Computed values

DFT (r2SCAN) run on orthorhombic magnesium silicon nitride finished: Si 3p electron count per atom (filled states) = 1.1, normalized first moment of the occupied Si 3p projected density of states about the VBM = -4.38 eV, N 2p electron count per atom (filled states) = 4.7, normalized first moment of the occupied N 2p projected density of states about the VBM = -2.58 eV